{"compound": "Ta2Ag9Ni", "space_group": "P4/mmm", "system": "cell parameters taken from Ta2Pt9Ni", "method": "HISS", "calculated E_gap [eV]": 0.00}
{"compound": "Pt2Ge2TeSe", "space_group": "P21", "system": "ε_[010] = +2%, uniaxial", "method": "rMS-RPBEl", "remark": "doubtful: the gap is so narrow that the bands may be crossed or inverted", "calculated E_gap [eV]": 0.07}
{"compound": "CuAl3In2Se8", "space_group": "P-4", "method": "HSE12", "calculated E_gap [eV]": 1.98}
{"compound": "MgVF6", "space_group": "C2/m", "method": "HISS", "calculated E_gap [eV]": 3.74}
{"compound": "Ag2B2S3Se", "space_group": "P1", "system": "P1 ordering, 40% unlike pairs", "method": "LMBJ", "remark": "doubtful: a label or description may not fit the structure that was computed", "calculated E_gap [eV]": 2.69}
{"compound": "Cu2HgGeS4", "space_group": "Pmn21", "system": "at 12 GPa", "method": "WC", "calculated E_gap [eV]": 0.48, "lab value": "Cu2HgGeS4 (high-temperature orthorhombic, Pmn21) at ambient pressure: band gap 1.6 eV"}
{"compound": "AgCdHgBSe4", "space_group": "I-4", "system": "ε_[100] = +1%, uniaxial", "method": "HSE06", "calculated E_gap [eV]": 0.92}
{"compound": "Cd2GeSiAs4", "space_group": "P1", "method": "r2SCAN", "calculated E_gap [eV]": 0.00}
{"compound": "BaCuAg2In", "space_group": "I4mm", "system": "ε_[001] = -3%, uniaxial", "method": "r2SCAN", "calculated E_gap [eV]": 0.00}
{"compound": "SnCu3O4", "space_group": "Amm2", "method": "HSE06", "calculated E_gap [eV]": 0.00}
{"compound": "α-Zn3P2", "space_group": "P42/nmc", "system": "ε_[001] = -1.2%, uniaxial", "method": "PBE0@PBE", "calculated E_gap [eV]": 1.65, "lab value": "unstrained Zn3P2 (tetragonal, P42/nmc): band gap 1.5 eV (direct)"}
{"compound": "RuCrSb2", "space_group": "Pmc21", "system": "two-up, two-down spin sequence", "method": "r2SCAN", "calculated E_gap [eV]": 0.00}
{"compound": "Ba2V2O5", "space_group": "P4/mmm", "method": "r²SCAN-L", "calculated E_gap [eV]": 0.00}
{"compound": "WAlO4", "space_group": "Cmmm", "system": "(001) in-plane biaxial strain of +1.5%", "method": "SCAN", "calculated E_gap [eV]": 0.00}
{"compound": "Sc2GeO4", "space_group": "Fd-3m", "system": "at 16 GPa", "method": "DD-PBE0", "calculated E_gap [eV]": 2.68}
{"compound": "CdI2-type NiO2", "system": "+3.38% shear, axes [11-20] and [1-100]", "method": "HSE06+D3", "calculated E_gap [eV]": 2.54}